When Au3Zn (Cmmm, no. 65) (using the Au3Ag cell parameters) is calculated with MS-PBEl, the electronic DOS in a window of about ±0.2 eV centered on the Fermi energy is 0.275 states/eV per atom.

We ran PET-OMat-S (machine-learned potential) on ZnTl2SnAs4 (I-42m) and found that its lowest Γ-point phonon frequency excluding acoustic modes (imaginary reported as negative) is 28.70 cm-1.

When K2PbHgCl6 (R3, no. 146) is calculated with DFT (r2SCAN), the mean clamped-ion dielectric constant is 3.505 and the n∞ (orientational average) is 1.872.

When CaYGaSi (Amm2, no. 38) is calculated with DFT-PBEsol, the volume per atom is 22.9 Å³ per atom.

We ran SevenNet-0 (machine-learned potential) on TiGe2O6 (P-31m, no. 162) and found that its VRH shear modulus G is 109.8 GPa, its Hill-averaged Young's modulus is 278.6 GPa, its C11 is 358.6 GPa, its C12 is 154.0 GPa, its C13 is 124.4 GPa and its C33 is 295.3 GPa.

We ran DFT (r2SCAN) on Ga3InNAs3 (Amm2, no. 38) and found that its mass per unit volume is 5.562 g/cm³, its ⟨dNN⟩ is 2.286 Å, its cell parameter a is 3.894 Å, its b-axis lattice constant is 7.822 Å, its c-axis length is 11.03 Å and its mean bond length between the In site and its 4 nearest neighbours is 2.510 Å.

When caesium lithium sulphate (F-43m, no. 216) is calculated with SevenNet-0 (machine-learned potential) (remark: without LO-TO splitting), the highest-frequency Γ mode without LO–TO splitting is 1051 cm-1.

We ran DFT-PBEsol on LaPtAs (I4_1md, no. 109) and found that its enthalpy of formation is -1.28 eV per atom.

When monoclinic BaCO3 (P21/m) is calculated with DFT-PBEsol, the lowest Γ-point phonon frequency excluding acoustic modes (imaginary reported as negative) is 62.96 cm-1, the mean clamped-ion dielectric constant is 2.849 and the n∞ (orientational average) is 1.688. As measured, BaCO3 (witherite, Pnma) has a refractive index of 1.6 (powder, pigment, direction-averaged).

When NaLi2Se8S (Imm2, no. 44) is calculated with PBEsol+D3(BJ) (remark: doubtful: it includes the strain energy of another functional's geometry), the enthalpy of formation is -0.35 eV per atom.

We ran r²SCAN-L on MgBi2HfO6 (R3) and found that its volume per atom is 13.4 Å³ per atom.

When V2SbS (R3m, no. 160) is calculated with OFR2, the electronic DOS in a window of about ±0.2 eV centered on the Fermi energy is 1.161 states/eV per atom and the mean Fermi velocity ⟨vF⟩ is 2.369 10⁵ m/s.